crystal & system & method & remark & transition level above valence band of 4H-SiC (+2/+1) [eV] \\
\hline
C dangling bond (backed by three C, a C on a Si site of the top layer) with added SH near the interface of SiO2 on the polar faces of 4H-SiC (model 4) & 1.1 Å into the 4H-SiC from its (0001) silicon-face interface with SiO$_{2}$ (interface 1) & HSE06 & one site in one model; a metastable level; a lower structure may be missing; the passivant also bonds to other atoms; its rebonding leaves an atom further out short of a bond; its depth differs with its charge; this method missed its lab check & 0.04 \\